Computed values

DFT-r2SCAN predicts that Zr4Ti2NbMoSi8 (space group Cm) (remark: doubtful: it includes the strain energy of another functional's geometry) has an energy of mixing from Zr2TiMoSi4 and Zr2TiNbSi4 in the Pm structure of 1.063 meV/atom.